First-principles data

Cs3Tb2DyS6 in #12 by r2SCAN+rVV10 -> valence-band separation Ev1 − Ev2 0.00 eV
Ag3Sc3ZrS8 in #166 by r2SCAN -> valence-band separation Ev1 − Ev2 0.00 eV
C7H5BrClNO2 in P1 by r2SCAN+rVV10 -> valence-band separation Ev1 − Ev2 0.02 eV
Ba3As2S8 in #166 by r2SCAN+rVV10 -> valence-band separation Ev1 − Ev2 0.01 eV
KAgSc2Br8 in #10 by r2SCAN+rVV10 -> valence-band separation Ev1 − Ev2 0.40 eV
C9H14O3 in #2 by r2SCAN+rVV10 -> valence-band separation Ev1 − Ev2 0.12 eV
RbBr2F11 in I4/mcm by r2SCAN -> valence-band separation Ev1 − Ev2 0.00 eV
Zn4B6O12Te in I-43m by r2SCAN -> valence-band separation Ev1 − Ev2 0.00 eV
Ag2HgGeSe3S in #8 by r2SCAN+rVV10 -> valence-band separation Ev1 − Ev2 0.09 eV
C24H28N2O6 in #2 by r2SCAN+rVV10 -> valence-band separation Ev1 − Ev2 0.75 eV
ordered Ba3Sb1.5As0.5 in #14 by r2SCAN+rVV10 -> valence-band separation Ev1 − Ev2 0.00 eV
Ca2TeI2 in R-3m by r2SCAN+rVV10 -> valence-band separation Ev1 − Ev2 0.00 eV